Computed values

hexagonal Zn2Mo3O8 (P63mc, #186), tantalum substitutional on molybdenum, 1 in 6
functional: DFT (PBEsol)
remark: doubtful: this method may have relaxed the cell to another structure than the given one
ΔE_sub: -1.5 eV

tetragonal AuCu2SbS4 (I-42m, #121), cadmium substitutional on gold, 1 in 4
functional: PET-OMat-S (machine-learned potential)
ΔE_sub: -1.1 eV

corundum-type dititanium trioxide, germanium substitutional on titanium, 1 in 16
functional: SevenNet-0 (machine-learned potential)
ΔE_sub: 4.3 eV

Ba2AuO2Cl (R-3m), Br substituting for Cl, 1 in 7
functional: BEEF-vdW
remark: doubtful: it includes the strain energy of another functional's geometry
ΔE_sub: 0.4 eV

tetragonal silicon(IV) sulfide, manganese substitutional on silicon, 1 in 8
functional: SCAN
remark: doubtful: it includes the strain energy of another functional's geometry
ΔE_sub: 1.6 eV

Ga3AlP3Sb (P3m1), Ge substituting for Ga (site 2 of 6), 1 in 18
functional: r2SCAN meta-GGA
ΔE_sub: 1.4 eV

trigonal Zr3NiCu2Al3 (P31m, #157), silver substitutional on copper, 1 in 6
functional: DFT (PBEsol)
ΔE_sub: 0.6 eV

monoclinic Pb2Sn2S3Se (Pm, #6), germanium substitutional on tin (next to 4 S and 2 Se), 1 in 8
functional: HSE06 hybrid DFT
remark: doubtful: it includes the strain energy of another functional's geometry
ΔE_sub: 0.5 eV

rhombohedral gallium monosulfide (GaS) (R-3m, #166), antimony substitutional on sulfur, 1 in 26
functional: DFT-LDA
remark: doubtful: it includes the strain energy of another functional's geometry
ΔE_sub: 2.5 eV

cubic MgHg3Se4 (P-43m, #215), bismuth substitutional on selenium, 1 in 16
functional: r2SCAN meta-GGA
ΔE_sub: 2.2 eV

orthorhombic Sn3Ge4Si3 (Imm2, #44), boron substitutional on tin (site 2 of 3), 1 in 9
functional: PET-OMat-S (machine-learned potential)
ΔE_sub: 0.5 eV

tetragonal Y2IrIn (P4/mmm, #123), mercury substitutional on indium, 1 in 8
functional: DFT (PBEsol)
ΔE_sub: 0.0 eV

tetragonal Hf2NbCN2 (I4mm, #107), tantalum substitutional on hafnium (next to 4 C and 2 N), 1 in 10
functional: DFT (PBEsol)
ΔE_sub: 0.8 eV

Zr2V3Al (R-3m), Zn substituting for Al, 1 in 4
functional: DFT (PBEsol)
ΔE_sub: 0.4 eV

rhombohedral Bi2Se3 (R-3m), Gd substituting for Bi, 1 in 14
functional: rVV10
ΔE_sub: -3.6 eV

InGaSb2 (Pm), S substituting for Sb (site 5 of 6), 1 in 12
functional: r2SCAN+D3(BJ)-ATM
remark: doubtful
ΔE_sub: -0.5 eV

rhombohedral Ba2LaTaO6 (R-3, #148), lutetium substitutional on barium, 1 in 8
functional: r2SCAN+rVV10+SOC
ΔE_sub: 1.7 eV

orthorhombic NbTi5Si6 (Immm, #71), germanium substitutional on silicon (site 1 of 3), 1 in 12
functional: optB88-vdW
remark: doubtful: it includes the strain energy of another functional's geometry
ΔE_sub: 0.2 eV

rock-salt TiN (Fm-3m), Li substituting for Ti, 1 in 16
functional: r2SCAN meta-GGA
ΔE_sub: 1.4 eV

rhombohedral Zr2Nb3Fe (R-3m, #166), molybdenum substitutional on iron, 1 in 4
functional: PET-OMat-S (machine-learned potential)
ΔE_sub: 0.1 eV

NaCl-type scandium monophosphide, selenium substitutional on phosphorus, 1 in 27
functional: DFT-LDA
remark: doubtful: it includes the strain energy of another functional's geometry
ΔE_sub: -1.0 eV

hexagonal SnGe5 (P63mc, #186), arsenic substitutional on germanium (site 4 of 5), 1 in 40
functional: r2SCAN+rVV10
remark: doubtful
ΔE_sub: 0.4 eV

Zr2AgIn (P4/mmm), Cd substituting for Ag, 1 in 8
functional: r2SCAN meta-GGA
ΔE_sub: -0.2 eV

triclinic In6GaAs7 (P1, #1), tellurium substitutional on arsenic (site 3 of 4), 1 in 14
functional: LAK
remark: doubtful: it includes the strain energy of another functional's geometry
ΔE_sub: 0.6 eV